{"compound": "CuInGa3", "space_group": "P21/m", "system": "(010) surface, 3.9 Å film", "method": "r2SCAN+SOC", "vacuum work function [eV]": 4.34}
{"compound": "NbIrCuAl", "space_group": "F-43m", "system": "(110) surface, 8.7 Å film", "method": "r2SCAN", "vacuum work function [eV]": 4.55}
{"compound": "CaMgYZn", "space_group": "P4mm", "system": "(110) surface, 12.6 Å film", "method": "r2SCAN", "vacuum work function [eV]": 3.15}
{"compound": "Zr2ZnIn", "space_group": "I4/mmm", "system": "(100) surface, 10.8 Å film", "method": "r2SCAN+SOC", "vacuum work function [eV]": 3.90}
{"compound": "EuIrSn2", "space_group": "Cmcm", "system": "(010) surface, 5.5 Å film", "method": "HSE06", "vacuum work function [eV]": 3.25}
{"compound": "MoS3SeW", "system": "substitutional vanadium on the tungsten site in a sheet, sublattice concentration 1/6", "method": "WC", "remark": "doubtful", "vacuum work function [eV]": 5.96}
{"compound": "(101) Ag2Cu3 surface", "space_group": "P4/nmm", "system": "11.3 Å slab", "method": "r2SCAN", "vacuum work function [eV]": 4.27}
{"compound": "Sc2BiO2", "space_group": "I4/mmm", "system": "(101) surface, 7.0 Å film", "method": "HSE12", "remark": "doubtful: the k-mesh, or the interpolation on it, may be too coarse", "vacuum work function [eV]": 2.97}